Crystal & Space group & System & Method & Remark & Result & measured \\
\hline
Sc3SiN & Cmcm, no. 63 & (110) facet & r2SCAN & - & electron work function 2.77 eV & - \\
ZnCd2Se3 & Imm2, no. 44 & - & r2SCAN & - & calculated density 5.48 g/cm³; decomposition energy (negative if stable) 9 meV atom⁻¹; cohesion energy 2.65 eV atom⁻¹ & - \\
Ru2Al3 & P-3m1 & gap: HSE06 & an index that was given by hand & with an index that was given by hand & mask ΔBF between two pitches 8.4 nm; thickness needed to block 193 nm light to OD 3 69 nm; dense-line contrast of the mask 95.4 %; real part of the film's complex refractive index at 193 nm 1.40; 193 nm k value of the film 1.59 & - \\
Cu2Ni4Sr3P6 & Immm, no. 71 & - & linear response in r2SCAN & - & λ 0.52 & - \\
Ta5Ge3 & I4/mcm & - & r2SCAN, from the optical spectrum & - & Drude plasma frequency 4.03 eV & - \\
AgV2O6 & P-1 & - & r2SCAN+U & - & magnetization M 0.00 μB per atom & - \\
MgSiAsP & I212121 & - & a fit to the RPA's screening (on r2SCAN's bands) & - & screening wave vector 1.18 Å⁻¹ & - \\
BeCo & Pm-3m, no. 221 & - & PBEsol, harmonic & - & lowest Γ-point optical phonon frequency (PBEsol, negative if imaginary) 543 cm-1; highest Γ-point phonon frequency without LO-TO splitting (PBEsol) 543 cm-1; lowest cell-doubling zone-boundary phonon frequency from PBEsol (imaginary frequencies given as negative) 121 cm-1; most negative phonon frequency (PBEsol, 0 if no imaginary modes) 0 cm-1; ω_max (PBEsol phonons) 543 cm-1; centroid of the PBEsol phonon density of states 358 cm-1 & - \\
GaCdSbTe & R3m, no. 160 & - & r2SCAN+rVV10 & - & rigidity modulus 23 GPa; modulus of elasticity 58 GPa & - \\
NaCl-type BaSe & - & - & time-dependent r2SCAN & - & position of the main maximum of −Im(1/ε) in TD-DFT 23.9 eV & - \\
Li2SeO4 & R-3 & - & DD-r2SCANH with spin-orbit coupling & - & excess of the smallest direct bandgap over the fundamental bandgap at the DD-r2SCANH level 0.05 eV & - \\
Al2CaO4 & P2_1/m, no. 11 & - & r2SCAN & - & calculated density 3.63 g/cm³; decomposition energy (negative if stable) -11 meV atom⁻¹; cohesion energy 6.27 eV atom⁻¹ & Al2CaO4 (P21/c): density 2.98 g/cm³ \\